- Ti2Ni (space group Fd-3m), Lu_Ti (14-fold site), substituted fraction x = 1/16: DFT (r2SCAN) substitution energy 0.50 eV